Simulation summary

Q: What does PBEsol on r2SCAN geometries give for Ni migration by the vacancy mechanism in NbC (Fm-3m) (on Nb's site, paired with a vacancy of Nb)?
A: The Ni magnetic moment in the lowest-energy configuration is 0 μB.

Task: estimate the DFT (r2SCAN) result for Ni on Al's site in V2AlC (P63/mmc).
Answer: local magnetic moment on Ni 0 μB, relaxation volume -2.0 Å^3, shortest Ni-V interatomic distance 2.73 angstrom and shortest Ni-Al interatomic distance 2.77 angstrom